* rhombohedral Au2SnSb (R-3m, no. 166): DFT-HSE06 bulk modulus B_0 83 GPa
* rhombohedral LaScS2 (R-3m, no. 166): DFT-PBEsol wavenumber of the lowest-lying optical phonon at the Brillouin zone centre (negative if imaginary) 134.1 1/cm, ab-plane electron-phonon resistivity at 300 K 17.40 μΩ-cm, phonon-limited resistivity along the c axis at 300 K 15.52 μΩ-cm, EPC constant λ 0.352, electronic mean free path at T = 300 K 7.677 nm
* rhombohedral Pd3Cd (R-3m, no. 166): optPBE-vdW near-Fermi-level density of states (DOS, window half-width ≈ 0.4 eV) 0.902 states/eV per atom
* monoclinic MoP2 (C2/m, no. 12), -1.5% (001) biaxial strain: PET-OMat-S (machine-learned potential) volume per atom 14.4 Å³ per atom